Simulation summary

Within r2SCAN meta-GGA, 9R-BaGeO₃ is found to have a compression modulus of 128 GPa. Within PET-OMat-S (machine-learned potential), AgCo₂Cu [R3m] is found to have a compression modulus of 141 GPa. HgSe₂Zn [I4̄2d] was studied in MACE-MPA-0 (machine-learned potential), where its compression modulus equals 47 GPa. Within r2SCAN meta-GGA, Cd₃MgSe₃Te [R3m] is found to have a compression modulus of 48 GPa. Within HSE06 hybrid DFT, AlAu₄GaY₆ [I4/mmm] is found to have a compression modulus of 79 GPa. Within rVV10, S₄Se₂Sn₂Ti [C2/m] is found to have a compression modulus of 37 GPa. LaO₄Sb [C2/c] was studied in DFT (PBEsol), where its compression modulus equals 133 GPa. AgLi₄Lu [P6/mmm] was studied in DFT (PBEsol), where its compression modulus equals 31 GPa.